First-principles data

GFN1-xTB (tight binding) predicts that In4P3As (P3m1) has a volume of 27.0 Å³/atom.
optB88-vdW gives orthorhombic Ni2Al3 (Immm) (+2% biaxial strain in (100), no Poisson relaxation) a density of states within about 0.2 eV of the Fermi level of 0.438 states/eV per atom.